{"formula": "K2Pd3Ag", "sg": "R-3m", "xc": "DFT-r2SCAN", "absorptive part ε2 of the interband dielectric function averaged from 800 to 2500 nm": 12}
{"formula": "Zr10AuBi6", "sg": "P-31m", "xc": "DFT-r2SCAN", "absorptive part ε2 of the interband dielectric function averaged from 800 to 2500 nm": 37}
{"formula": "Pt3CuAs8", "sg": "R-3", "xc": "DFT-r2SCAN", "absorptive part ε2 of the interband dielectric function averaged from 800 to 2500 nm": 17}
{"formula": "Ba4GaI2Br", "sg": "P2/m", "xc": "r²SCAN+rVV10", "absorptive part ε2 of the interband dielectric function averaged from 800 to 2500 nm": 12}
{"formula": "KPd2Bi2", "sg": "C2/m", "xc": "r²SCAN+rVV10", "absorptive part ε2 of the interband dielectric function averaged from 800 to 2500 nm": 19}
{"formula": "Sc2RuAl", "sg": "P4/mmm", "xc": "DFT-r2SCAN", "absorptive part ε2 of the interband dielectric function averaged from 800 to 2500 nm": 21}
{"formula": "MgNiSi3", "sg": "Cmmm", "xc": "DFT-r2SCAN", "absorptive part ε2 of the interband dielectric function averaged from 800 to 2500 nm": 25}
{"formula": "CaNiPdP2", "sg": "I-4m2", "xc": "DFT-r2SCAN", "absorptive part ε2 of the interband dielectric function averaged from 800 to 2500 nm": 15}
{"formula": "YRhGa", "sg": "Pnma", "xc": "DFT-r2SCAN", "absorptive part ε2 of the interband dielectric function averaged from 800 to 2500 nm": 31}
{"formula": "Y4Bi2N", "sg": "I4/mmm", "xc": "r²SCAN+rVV10", "absorptive part ε2 of the interband dielectric function averaged from 800 to 2500 nm": 21}
{"formula": "Ag2Zn", "sg": "I4/mmm", "xc": "DFT-r2SCAN", "absorptive part ε2 of the interband dielectric function averaged from 800 to 2500 nm": 12}
{"formula": "NbPd2Cu", "sg": "I4/mmm", "xc": "DFT-r2SCAN", "absorptive part ε2 of the interband dielectric function averaged from 800 to 2500 nm": 33}
{"formula": "HfTiInC", "sg": "P63mc", "xc": "DFT-r2SCAN", "absorptive part ε2 of the interband dielectric function averaged from 800 to 2500 nm": 23}
{"formula": "Sc6Sb3As2Te", "sg": "C2/m", "xc": "DFT-r2SCAN", "absorptive part ε2 of the interband dielectric function averaged from 800 to 2500 nm": 9.1}
{"formula": "CuSn4", "sg": "I4/mmm", "xc": "DFT-r2SCAN", "absorptive part ε2 of the interband dielectric function averaged from 800 to 2500 nm": 53}
{"formula": "ScZrZn", "sg": "I4mm", "xc": "DFT-r2SCAN", "absorptive part ε2 of the interband dielectric function averaged from 800 to 2500 nm": 39}